DFT results

According to PBE+SOC, SnTi2CGe2 (#156) has an electronic DOS in a window of about ±0.2 eV centered on the Fermi energy of 0.570 states/eV per atom.

Measurements on Pt (Fm-3m) find a melting point of 1773.5 °C (fcc). According to r2SCAN meta-GGA, face-centered cubic Pt has an electronic DOS in a window of about ±0.2 eV centered on the Fermi energy of 1.772 states/eV per atom, a mean Fermi speed of 4.293 10⁵ m/s and a temperature of fusion (T_fus) of 1532 K.

At the r2SCAN meta-GGA level, Ag3Cu3Sn2 (Pmm2) (+0.75% biaxial strain in the (100) plane) shows an electronic DOS in a window of about ±0.2 eV centered on the Fermi energy of 0.260 states/eV per atom and an average of the two in-plane principal stresses (tension taken as positive) of 0.573 GPa.

According to GGA-PBEsol, V4CN3 (P3m1) has an electronic DOS in a window of about ±0.2 eV centered on the Fermi energy of 0.745 states/eV per atom.

According to rev-vdW-DF2, Ge2SiC (#156) (at a pressure of 1 GPa) has an electronic DOS in a window of about ±0.2 eV centered on the Fermi energy of 0.419 states/eV per atom and a mean Fermi speed of 6.186 10⁵ m/s.

According to PW91, Cr2FeRuN (#123) has an electronic DOS in a window of about ±0.2 eV centered on the Fermi energy of 1.183 states/eV per atom.

At the LDA (VWN) level, NbWS2Se2 (P-6m2) shows an electronic DOS in a window of about ±0.2 eV centered on the Fermi energy of 0.491 states/eV per atom.

According to rSCAN, Ga4P (#215) has an electronic DOS in a window of about ±0.2 eV centered on the Fermi energy of 0.342 states/eV per atom.

According to r2SCAN meta-GGA, YMg3Si2 (#191) has an electronic DOS in a window of about ±0.2 eV centered on the Fermi energy of 0.427 states/eV per atom.

According to GGA-PBE, BN (P-6m2) has an electronic DOS in a window of about ±0.2 eV centered on the Fermi energy of 0.219 states/eV per atom and a mean Fermi speed of 8.685 10⁵ m/s.

According to DFT-LDA, PbSi3C (#12) (at a pressure of 4 GPa) has an electronic DOS in a window of about ±0.2 eV centered on the Fermi energy of 0.220 states/eV per atom.

According to GGA-PBEsol, NdRh3C (#221) (+1.5% isotropic strain within the (001) plane) (remark: doubtful) has an electronic DOS in a window of about ±0.2 eV centered on the Fermi energy of 0.174 states/eV per atom.

At the GGA-PBE level, TiTaC2 (#166) shows an electronic DOS in a window of about ±0.2 eV centered on the Fermi energy of 0.298 states/eV per atom.

At the DFT-LDA level, RuPtPdNi (#47) (sheared by +4.5% between the [001] and [010] axes) shows an electronic DOS in a window of about ±0.2 eV centered on the Fermi energy of 1.461 states/eV per atom, a strain energy of 12.62 meV/atom and a σ_shear of 6.825 GPa.

At the r2SCAN+rVV10 level, TaW3 (P2/m) shows an electronic DOS in a window of about ±0.2 eV centered on the Fermi energy of 0.317 states/eV per atom and a mean Fermi speed of 7.942 10⁵ m/s.

At the DFT-LDA level, Fe2Co5 (#139) (ε_biax = -1.5% in the (001) plane, all other strains zero) (remark: doubtful) shows an electronic DOS in a window of about ±0.2 eV centered on the Fermi energy of 1.518 states/eV per atom, a degree of spin polarisation around E_F of -6.13 %, a highest spin magnetic moment among all atomic sites of 1.172 Bohr magnetons, a strain energy of 8.289 meV/atom and an average of the two in-plane principal stresses (tension taken as positive) of -9.669 GPa.

According to GGA-PBE, CrPI (P-6m2) (on the lattice of MoPI) has an electronic DOS in a window of about ±0.2 eV centered on the Fermi energy of 0.713 states/eV per atom, a degree of spin polarisation around E_F of 58.73 % and a highest spin magnetic moment among all atomic sites of 3.382 Bohr magnetons.

At the PBEsol+SOC level, gamma-TiAl (P4/mmm) shows an electronic DOS in a window of about ±0.2 eV centered on the Fermi energy of 0.937 states/eV per atom and a mean Fermi speed of 3.583 10⁵ m/s.

At the revPBE level, ordered Sr0.5Ca0.5RuO3 (#123) (at a pressure of 8 GPa) (remark: doubtful) shows an electronic DOS in a window of about ±0.2 eV centered on the Fermi energy of 0.454 states/eV per atom and a highest spin magnetic moment among all atomic sites of 1.137 Bohr magnetons.

According to DFT-LDA, GaIn2 (#164) has an electronic DOS in a window of about ±0.2 eV centered on the Fermi energy of 0.382 states/eV per atom and a mean Fermi speed of 13.19 10⁵ m/s.

At the GGA-PBEsol level, Co2ZrSnH6 (#38) (-0.8% isotropic strain within the (001) plane) shows an electronic DOS in a window of about ±0.2 eV centered on the Fermi energy of 0.493 states/eV per atom, a degree of spin polarisation around E_F of -9.27 %, a highest spin magnetic moment among all atomic sites of 0.348 Bohr magnetons, a strain energy of 0.940 meV/atom and an average of the two in-plane principal stresses (tension taken as positive) of -1.957 GPa.

According to r2SCAN+D3(BJ), TiSn2S3Se3 (#156) (-1.6% isotropic strain within the (0001) plane) has an electronic DOS in a window of about ±0.2 eV centered on the Fermi energy of 0.067 states/eV per atom, a strain energy of 5.988 meV/atom and an average of the two in-plane principal stresses (tension taken as positive) of -2.533 GPa.

At the r2SCAN meta-GGA level, ordered Sr0.5Ca0.5TaO3 (#44) (-3.6% isotropic strain within the (001) plane) shows an electronic DOS in a window of about ±0.2 eV centered on the Fermi energy of 0.277 states/eV per atom, a strain energy of 32.02 meV/atom and an average of the two in-plane principal stresses (tension taken as positive) of -11.39 GPa.

According to revPBE, IrNi3Ge2Si2 (#6) (ε_biax = +3% in the (001) plane, all other strains zero) has an electronic DOS in a window of about ±0.2 eV centered on the Fermi energy of 0.329 states/eV per atom, a strain energy of 24.80 meV/atom and an average of the two in-plane principal stresses (tension taken as positive) of 9.003 GPa.